| Compound | Case | Functional | Remark | Result |
|---|---|---|---|---|
| bare Co(0001) | O atom (in Cl3OW; bonded to W, and to Co of the surface) of reacted WOCl4 (split into Cl3OW (on Co) and Cl (on Co)), coverage 1.19 per nm² | RPBE ΔSCF on r²SCAN+rVV10 geometries | not checked against measurements; other products may be lower | core-level O 1s binding-energy shift (relative to O bonded to W in gaseous WOCl4, after adding the adsorbate-free surface's work function) -3.57 eV |
| amorphous mixed oxide of indium, gallium and zinc in the atomic proportions 1:4:1 | O atom (of a hydroxyl; neighbours Ga at 1.94 Å (which has 5 O), Ga at 1.95 Å (5 O); H at 0.969 Å; 0.97 Å from the defect) at interstitial H (charge +1; as a hydroxyl; nearest metals Ga at 2.5 Å, Ga at 2.6 Å, Ga at 2.6 Å, Ga at 3.1 Å and Ga at 3.2 Å) | HSE06 ΔSCF on r²SCAN geometries | a learned potential made the glass; without the cell's charged background, about 0.2 eV higher per unit of positive charge | core-level O 1s binding-energy shift (relative to its element's mean in the defect-free film) 1.06 eV |